First-principles data

crystal; space group; system; functional; remark; result
D019 Ti3Sn; -; +2% biaxial strain in the (0001) plane; PET-OMAD-S (machine-learned potential); -; "energy relative to the unstrained cell 9.309 meV/atom; mean in-plane stress, positive in tension 4.049 GPa"
GeBi6Te10; R-3m; -3.6% biaxial strain in the (0001) plane; GFN1-xTB (tight binding); -; "energy relative to the unstrained cell 12.13 meV/atom; mean in-plane stress, positive in tension -1.882 GPa"
C7H6FN3O4S2; P1; +2.4% biaxial strain in the (001) plane; PET-OMAD-S+D3(BJ) (machine-learned potential); -; "energy relative to the unstrained cell 0.970 meV/atom; mean in-plane stress, positive in tension 0.491 GPa"
orthorhombic perovskite strontium molybdenum trioxide; Imma; +1.5% uniaxial strain along [001], other dimensions held; HSE06; -; "energy relative to the unstrained cell 2.655 meV/atom; uniaxial stress, positive in tension 4.485 GPa"
Ti3Se4; C2/m; +2.4% shear strain between [010] and [001]; PET-OMat-S (machine-learned potential); -; "energy relative to the unstrained cell 1.448 meV/atom; shear stress 0.952 GPa"
WMo2Te6; C2/m; +2.4% biaxial strain in the (001) plane; r2SCAN+rVV10; -; "energy relative to the unstrained cell 6.489 meV/atom; mean in-plane stress, positive in tension 1.582 GPa"
Hf2TiS4Se2; Cm; -0.5% biaxial strain in the (001) plane; MACE-MPA-0+D3(BJ) (machine-learned potential); -; "energy relative to the unstrained cell 0.545 meV/atom; mean in-plane stress, positive in tension -0.826 GPa"
stannite CZGSe; I-42m; +2.25% biaxial strain in the (110) plane, other dimensions held; PBE0-1/3; -; "energy relative to the unstrained cell 10.14 meV/atom; mean in-plane stress, positive in tension 3.142 GPa"
Ca3TaO6; C2/m; +1.5% biaxial strain in the (100) plane; MACE-MPA-0 (machine-learned potential); -; "energy relative to the unstrained cell 3.626 meV/atom; mean in-plane stress, positive in tension 2.724 GPa"
WRu2Ni3Al4; P4mm; +3% uniaxial strain along [110], other dimensions held; GGA-PBEsol; doubtful; energy relative to the unstrained cell 11.49 meV/atom
Pb3Si13; R3m; +3% uniaxial strain along [0001]; PET-OMAD-S (machine-learned potential); -; "energy relative to the unstrained cell 6.860 meV/atom; uniaxial stress, positive in tension 3.275 GPa"
L12 TiPd3; -; -2% biaxial strain in the (111) plane; MEAM (force field); -; "energy relative to the unstrained cell 11.96 meV/atom; mean in-plane stress, positive in tension -6.770 GPa"
ordered BaSn0.5Ge0.5O3; P4/mmm; -1.2% biaxial strain in the (001) plane; GGA-PBEsol; -; "energy relative to the unstrained cell 3.981 meV/atom; mean in-plane stress, positive in tension -4.023 GPa; density of states within about 0.2 eV of the Fermi level 0.072 states/eV per atom"
Pt6AgAu; P4/mmm; +3% biaxial strain in the (001) plane; EAM (force field); -; "energy relative to the unstrained cell 13.63 meV/atom; mean in-plane stress, positive in tension 4.218 GPa"
Y2GaAl4Si; Amm2; -0.75% biaxial strain in the (001) plane; PET-OMat-S (machine-learned potential); -; "energy relative to the unstrained cell 0.712 meV/atom; mean in-plane stress, positive in tension -0.812 GPa"
CeCuHf2N4; Cmcm; +2.4% biaxial strain in the (001) plane; MACE-MPA-0 (machine-learned potential); -; "energy relative to the unstrained cell 16.07 meV/atom; mean in-plane stress, positive in tension 8.381 GPa"
ordered In0.5Ga0.5B2As3; Cm; -3% uniaxial strain along [001]; PET-OMat-S (machine-learned potential); -; "energy relative to the unstrained cell 8.612 meV/atom; uniaxial stress, positive in tension -5.260 GPa"
Ag13In3; Amm2; -1% uniaxial strain along [100]; MACE-MPA-0 (machine-learned potential); -; "energy relative to the unstrained cell 0.173 meV/atom; uniaxial stress, positive in tension -0.284 GPa"
In6AlAs6P; R3m; -3% biaxial strain in the (0001) plane, other dimensions held; r²SCAN; -; "energy relative to the unstrained cell 24.79 meV/atom; mean in-plane stress, positive in tension -5.149 GPa"
RuAsSe; P21; +2% biaxial strain in the (001) plane; r²SCAN; -; "energy relative to the unstrained cell 14.16 meV/atom; mean in-plane stress, positive in tension 6.271 GPa"
Pb6SSe4Te; P3m1; +1.2% biaxial strain in the (0001) plane; r²SCAN; -; "energy relative to the unstrained cell 1.902 meV/atom; mean in-plane stress, positive in tension 0.858 GPa"
Ge2Sb2Se5; P-3m1; +1% uniaxial strain along [1-100], other dimensions held; rev-vdW-DF2; -; "energy relative to the unstrained cell 0.583 meV/atom; uniaxial stress, positive in tension 0.789 GPa"
Co3PtNi2; P2/m; +2.25% uniaxial strain along [010], other dimensions held; PET-OMat-S (machine-learned potential); -; "energy relative to the unstrained cell 6.412 meV/atom; uniaxial stress, positive in tension 7.457 GPa"
Cu2HgSnTe4; I-42m; -2.4% uniaxial strain along [001]; GGA-PBEsol; -; "energy relative to the unstrained cell 1.734 meV/atom; uniaxial stress, positive in tension -0.756 GPa"